CuAlO$_2$:Mg (N_Mg = 10^16 cm⁻³, T$_{growth}$ = 1100 °C, anion share = 1, Cu share = 0.5) by VASP (PBEsol) => log10 of the compensating charge concentration in cm⁻³ 16.72, μ − μ$_{sat}$ -1.83 eV